DFT results

Crystal  Case  Method  Remark  rms width of the whole ESR spectrum from In, Ga and H hyperfine coupling [mT]  Residual In, Ga and H hyperfine-induced ESR width without the dominant nucleus (SD of the full spectrum about its centre) [mT]  Participation ratio (PR) of the spin density as a fraction of a roughly 170-atom cell
amorphous InGaZnO4  O vacancy holding one H (charge 0; as H on metal; the missing O was bonded to 1 In and 3 Zn; nearest metals In at 1.6 Å, Zn at 2.2 Å, Zn at 2.3 Å, Zn at 3.0 Å and In at 3.2 Å)  r2SCAN  not checked against measurements; a learned potential made the glass; it may ionize in a larger cell; this form is never the stable one in HSE06  426.4  25.7  0.049